Calculated properties

With LDA, we obtain for a neutral missing Pt atom in Pd1 Pt1 Rh1 Sn1 (Pmmm) (32-atom supercell, referenced to the pure elements) (remark: doubtful: it includes the strain energy of another functional's geometry) a defect formation energy of 1.66 eV.
Calculations on Cr1 Ga6 La2 (Fm-3m) with HSE06 (remark: not the ground state; doubtful) yield a density of states within about 0.2 eV of the Fermi level of 0.316 states/eV per atom.